Computed values

With vdW-DF-C09, we obtain for NbCoNiSi2 (F222) (remark: doubtful: it includes the strain energy of another functional's geometry) a ΔH_mix relative to NbNi2Si2 (I4/mmm) and NbCo2Si2 (I4/mmm) of 11.94 meV/atom.